At the DFT (LDA) level, PbPtMg$_2$Sr [#107] (remark: doubtful: it includes the strain energy of another functional's geometry) shows a formation energy of -0.5 eV per atom.
At the MACE-MPA-0 (machine-learned potential) level, In$_2$Ge$_2$Te$_7$ [#227] shows a formation energy of 0.1 eV per atom.
According to rSCAN, AlIn$_5$Sb$_5$As [#156] (remark: doubtful: it includes the strain energy of another functional's geometry) has a formation energy of -0.3 eV per atom.
According to SevenNet-0 (machine-learned potential), WTi$_2$Si$_6$ [#21] has a formation energy of -0.6 eV per atom.
At the DFT-r2SCAN level, Rb2PdHg2Cl8 [C2/m] shows a formation energy of -1.3 eV per atom.
At the DFT (LDA) level, SiGe$_7$ [#115] shows a formation energy of 0.0 eV per atom.
At the PET-OMat-S (machine-learned potential) level, Zn$_2$Co [#164] shows a formation energy of 0.0 eV per atom.
At the r2SCAN+D4 level, Ga2TeSe [P-6m2] shows a formation energy of -0.5 eV per atom.
At the SevenNet-l3i5 (machine-learned potential) level, Pt$_2$LaSrSb$_2$ [#164] shows a formation energy of -1.1 eV per atom.
At the PET-MAD-S 1.6 (machine-learned potential) level, InSrCsCl$_6$ [#149] shows a formation energy of -2.1 eV per atom.
At the AM05 level, Pt$_2$RhGe$_2$ [#164] shows a formation energy of -0.3 eV per atom.
At the DFT-PBEsol level, Ga$_3$Al$_2$CuO$_8$ [#160] shows a formation energy of -2.1 eV per atom.
According to DFT-r2SCAN, Lu$_3$MgO [#221] has a formation energy of -1.2 eV per atom.
According to DFT-HSE06, K2YBiS4 [P2/m] has a formation energy of -1.5 eV per atom.
According to r2SCAN+D4, TeSe$_3$O$_8$ [#40] has a formation energy of -0.8 eV per atom.
At the DFT-r2SCAN level, Al$_2$In$_2$PAs$_3$ [#156] shows a formation energy of -0.5 eV per atom.